Simulation summary

ReNb2S3Se3 (space group P3m1) was studied in r²SCAN-L (remark: doubtful: it includes the strain energy of another functional's geometry), where its formation energy equals -0.72 eV per atom.